Calculated properties

Q: What does TASK give for oxygen vacancy with incorporated hydrogen near the interface between amorphous Hf0.5Zr0.5O2 and the amorphous SiO2 beneath it (1.2 angstroms inside the Hf0.5Zr0.5O2 (amorphous) from interface 1) (remark: one site in one model; a metastable level in HSE06; the passivant doesn't stay bonded at the defect; the same calculation in HSE06 missed its lab check)?
A: The (+2/+1) charge transition level above the a-Hf0.5Zr0.5O2 VBM is 0.96 eV.